Calculated properties

## one adsorbed Ag atom on an Pd(111) substrate
transition-state theory on RPBE with PBEsol's prefactor results
remark: the same calculation in r2SCAN+rVV10 missed its lab check on barriers; the slab's magnetism may be an artefact; only a scale, as the barrier is under 3 kT
rate constant k_hop(25 °C) per path, easiest direction: 8.8e+10 s⁻¹
rate constant k_hop(100 °C) per path, easiest direction: 1.5e+11 s⁻¹
rate constant k_hop(250 °C) per path, easiest direction: 2.9e+11 s⁻¹
rate constant k_hop(400 °C) per path, easiest direction: 4.2e+11 s⁻¹

## a single Ti adatom on Mo(100)
transition-state theory on r2SCAN+rVV10 with PBEsol's prefactor results
remark: this method missed its lab check on barriers; the slab's magnetism may be an artefact
rate constant k_hop(25 °C) per path, easiest direction: 2.3 s⁻¹
rate constant k_hop(100 °C) per path, easiest direction: 700 s⁻¹
rate constant k_hop(250 °C) per path, easiest direction: 460000 s⁻¹
rate constant k_hop(400 °C) per path, easiest direction: 1.7e+07 s⁻¹

## a single Co adatom on one layer of pseudomorphic Pt on Ru(0001)
transition-state theory on RPBE with r2SCAN+rVV10's prefactor results
remark: not checked against measurements; the added element's arrangement is assumed
rate constant k_hop(25 °C) per path, easiest direction: 6.7e+10 s⁻¹

## a single Cu adatom on one layer of pseudomorphic Co on Cu(100)
transition-state theory on PBEsol results
remark: not checked against measurements; the added element's arrangement is assumed
rate constant k_hop(25 °C) per path, easiest direction: 190 s⁻¹
rate constant k_hop(100 °C) per path, easiest direction: 22000 s⁻¹
rate constant k_hop(250 °C) per path, easiest direction: 4.9e+06 s⁻¹
rate constant k_hop(400 °C) per path, easiest direction: 9.8e+07 s⁻¹

## one adsorbed Cu atom on an Ti(0001) substrate
transition-state theory on PBEsol results
remark: the same calculation in r2SCAN+rVV10 missed its lab check on barriers; the program warned about an electronic state; only a scale, as the barrier is under 3 kT
rate constant k_hop(25 °C) per path, easiest direction: 7.2e+11 s⁻¹
rate constant k_hop(100 °C) per path, easiest direction: 9e+11 s⁻¹
rate constant k_hop(250 °C) per path, easiest direction: 1.2e+12 s⁻¹
rate constant k_hop(400 °C) per path, easiest direction: 1.3e+12 s⁻¹

## a single Mo adatom on one layer of pseudomorphic Co on Rh(111)
transition-state theory on RPBE with PBEsol's prefactor results
remark: not checked against measurements; the adatom is metastable, as it's lower once it enters or rearranges the surface; it's partly embedded in the top layer; the added element's arrangement is assumed
rate constant k_hop(25 °C) per path, easiest direction: 2300 s⁻¹
rate constant k_hop(100 °C) per path, easiest direction: 160000 s⁻¹
rate constant k_hop(250 °C) per path, easiest direction: 2e+07 s⁻¹
rate constant k_hop(400 °C) per path, easiest direction: 2.9e+08 s⁻¹

## isolated Cu adatom on W(110) with 25% Ge in the top layer
transition-state theory on PBEsol with r2SCAN+rVV10's prefactor results
remark: not checked against measurements; the added element's arrangement is assumed
rate constant k_hop(25 °C) per path, easiest direction: 96 s⁻¹
rate constant k_hop(100 °C) per path, easiest direction: 11000 s⁻¹
rate constant k_hop(250 °C) per path, easiest direction: 2.5e+06 s⁻¹
rate constant k_hop(400 °C) per path, easiest direction: 5.1e+07 s⁻¹

## isolated Ru adatom on Ta(110) with 25% Cr in the top layer
transition-state theory on RPBE with PBEsol's prefactor results
remark: not checked against measurements; the added element's arrangement is assumed
rate constant k_hop(25 °C) per path, easiest direction: 3.1e-06 s⁻¹
rate constant k_hop(100 °C) per path, easiest direction: 0.012 s⁻¹
rate constant k_hop(250 °C) per path, easiest direction: 140 s⁻¹
rate constant k_hop(400 °C) per path, easiest direction: 26000 s⁻¹

## one adsorbed Si atom on an Ag(111) substrate
transition-state theory on RPBE with r2SCAN+rVV10's prefactor results
remark: the same calculation in r2SCAN+rVV10 missed its lab check on barriers; only a scale, as the barrier is under 3 kT
rate constant k_hop(25 °C) per path, easiest direction: 3.7e+11 s⁻¹
rate constant k_hop(100 °C) per path, easiest direction: 5.8e+11 s⁻¹
rate constant k_hop(250 °C) per path, easiest direction: 9.8e+11 s⁻¹
rate constant k_hop(400 °C) per path, easiest direction: 1.3e+12 s⁻¹

## isolated Cu_ad on Ir(111) (biaxial tension, ε = 1.5%)
transition-state theory on PBEsol with r2SCAN+rVV10's prefactor results
remark: not checked against measurements
rate constant k_hop(25 °C) per path, easiest direction: 3.8e+09 s⁻¹
rate constant k_hop(100 °C) per path, easiest direction: 1.4e+10 s⁻¹
rate constant k_hop(250 °C) per path, easiest direction: 5.8e+10 s⁻¹

## single cobalt adatom on cobalt (0001) with indium on a quarter of the top-layer lattice sites
transition-state theory on r2SCAN+rVV10 with RPBE's prefactor results
remark: not checked against measurements; the adatom is metastable, as it's lower once it enters or rearranges the surface; the added element's arrangement is assumed
rate constant k_hop(25 °C) per path, easiest direction: 1.2 s⁻¹
rate constant k_hop(100 °C) per path, easiest direction: 400 s⁻¹
rate constant k_hop(250 °C) per path, easiest direction: 290000 s⁻¹
rate constant k_hop(400 °C) per path, easiest direction: 1.1e+07 s⁻¹

## a single Co adatom on monolayer h-BN
transition-state theory on r2SCAN+rVV10 results
remark: this method missed its lab check on barriers; only a scale, as the barrier is under 3 kT
rate constant k_hop(250 °C) per path, easiest direction: 2e+11 s⁻¹
rate constant k_hop(400 °C) per path, easiest direction: 3.9e+11 s⁻¹

## single Cu adatom on TiN(111), with a full layer of O in the places of the next N, and H on one O in three
transition-state theory on RPBE with r2SCAN+rVV10's prefactor results
remark: the same calculation in r2SCAN+rVV10 missed its lab check on barriers; the adatom is only metastable, as it can react with the surface; an idealized termination; only a scale, as the barrier is under 3 kT
rate constant k_hop(400 °C) per path, easiest direction: 6.6e+11 s⁻¹

## single W adatom on clean MgO(100)
transition-state theory on PBEsol with r2SCAN+rVV10's prefactor results
remark: the same calculation in r2SCAN+rVV10 missed its lab check on barriers; assumes that the spin changes freely along the path
rate constant k_hop(25 °C) per path, easiest direction: 1.3e-06 s⁻¹
rate constant k_hop(100 °C) per path, easiest direction: 0.0069 s⁻¹
rate constant k_hop(250 °C) per path, easiest direction: 120 s⁻¹
rate constant k_hop(400 °C) per path, easiest direction: 27000 s⁻¹

## single In atom adsorbed on monolayer MoS2
transition-state theory on PBEsol with r2SCAN+rVV10's prefactor results
remark: the same calculation in r2SCAN+rVV10 missed its lab check on barriers
rate constant k_hop(25 °C) per path, easiest direction: 7.7e+10 s⁻¹

## single Rh adatom on clean AlN(10-10)
transition-state theory on PBEsol with r2SCAN+rVV10's prefactor results
remark: the same calculation in r2SCAN+rVV10 missed its lab check on barriers
rate constant k_hop(25 °C) per path, easiest direction: 36 s⁻¹
rate constant k_hop(100 °C) per path, easiest direction: 5300 s⁻¹
rate constant k_hop(250 °C) per path, easiest direction: 1.6e+06 s⁻¹
rate constant k_hop(400 °C) per path, easiest direction: 3.6e+07 s⁻¹